First-principles data

HSE06 gives TiAl2 in Cmmm an average DOS within approximately ±0.4 eV of the Fermi level of 0.330 states/eV per atom.
PBEsol gives Pd2S in P63/mmc a second-order elastic constant C33 of 233.4 GPa, a second-order elastic constant C44 of 66.82 GPa, a Poisson's ratio (Hill) of 0.397, a vL (polycrystal) of 4.813 km/s, a transverse wave speed cT in a polycrystalline solid of 1.990 km/s and a θD from the mean sound velocity of 269.3 K.
PBEsol gives Y2Co3RuSi4 in P-4m2, tetragonal a mass per unit volume of 6.380 g/cm^3, an average nearest-neighbor distance of 2.430 angstrom, a unit-cell parameter a of 3.915 angstrom, a unit-cell edge length c of 9.645 angstrom and a Si–neighbour distance averaged over the 5 closest atoms of 2.321 angstrom.
PBEsol predicts that TaNb2WGa2 in P4mm, tetragonal (1 + 1 superlattice) has a formation energy from the elements of -0.1 eV atom⁻¹.
PBE0 gives VIrNiSi3 in R3m a calculated electronic band gap of 1.2 eV.
r²SCAN+D3(BJ) gives AgF2 in Immm, orthorhombic an average DOS within approximately ±0.4 eV of the Fermi level of 0.569 states/eV per atom.
PBEsol predicts that Cu2Sn in Pnma, orthorhombic has a calculated electronic band gap of 0.0 eV.
WC predicts that NaCl-type ZnS has an average DOS within approximately ±0.4 eV of the Fermi level of 0.279 states/eV per atom.
r2SCAN predicts that TaNb2In in P2/m, monoclinic (1 + 1 superlattice) has a V/N of 19 A^3/atom.
PBEsol predicts that Zr2TaAu in P4/mmm, tetragonal has an average DOS within approximately ±0.4 eV of the Fermi level of 1.011 states/eV per atom.
PET-OMat-S (machine-learned potential) predicts that Sc4SbAsS2 in R-3m (2 + 2 superlattice) has a V/N of 20 A^3/atom.
r2SCAN predicts that ordered ZrNbAl0.5Ga0.5 in P4/nmm, tetragonal (2 + 2 superlattice) has a mass per unit volume of 6.716 g/cm^3, an average nearest-neighbor distance of 2.792 angstrom, a unit-cell parameter a of 3.874 angstrom, a unit-cell edge length c of 15.32 angstrom, a Ga–neighbour distance averaged over the 9 closest atoms of 2.819 angstrom and an Al–neighbour distance averaged over the 9 closest atoms of 2.833 angstrom.